compound  symmetry  case  method  largest lasting moment of a d shell in the paramagnet [μB]  largest instantaneous moment of a d shell [μB]  mass enhancement of the quasiparticles
ordered Ni5Sn0.5Ge0.5  #12  -  PBEsol+DMFT  0.197  1.021  1.801
Sr-Rh-Mg compound Sr2Rh3Mg  #166  -  PBEsol+DMFT  0.097  1.051  1.212
BaSrTiNbO6  #216  -  PBEsol+DMFT  0.142  1.430  1.238
NiGaAl  F-43m  on the lattice of CuGaAl  PBEsol+DMFT  0.033  0.953  1.088